FeGeF4 (space group C2/c) / r2SCAN+U+rVV10 / average QTAIM charge of Fe: 1.60 e / average QTAIM charge of Ge: 1.53 e / average QTAIM charge of F: -0.78 e
SiO2 (space group Pmma) / r2SCAN / average QTAIM charge of Si: 3.38 e / average QTAIM charge of O: -1.69 e